Simulation summary

According to TM, Ge_Al (site 1 of 2) in Al2Ga3In2P7 (space group R3m, #160) (16.7% Ge substitution) (remark: doubtful) has a calculated maximum gap around the Fermi energy of 0.597 eV. According to rVV10, PbSn5Se8 (space group C2/m, #12) (remark: doubtful: the cell and its end members may not have kept one structure) has an enthalpy of mixing ΔH_mix from the R-3m end members Sn3Se4 and Pb3Se4 of 2.174 meV per atom.